1. wurtzite GaN (P6$_{3}$mc), Li substituting for Ga (LiGa), charge 0, spin 1, about Cs symmetry, nucleus: Ga with 4 N at 1.92 to 1.96 Å, 1.96 Å from the atom with the most spin, mean of 3 alike: DD-PBE0 on HSE06 geometries C$_{Q}$(⁶⁹Ga) 15.0 MHz, N↑ − N↓ in the atom's Voronoi cell -0.005 electrons
2. InGaZnO$_{4}$ (P2/m), N substituting for O (NO), Ga and Zn ordered in rows, charge +1, spin 1, on the O site with 2 Ga and 2 Zn at a mean 1.99 Å, about Cs symmetry, nucleus: Ga with 4 O at 1.87 to 2.19 Å and 1 N at 1.95 Å, 1.95 Å from the atom with the most spin: DD-PBE0 on HSE06 geometries (remark: this charge is never the stable one) C$_{Q}$(⁶⁹Ga) 12.0 MHz, N↑ − N↓ in the atom's Voronoi cell -0.007 electrons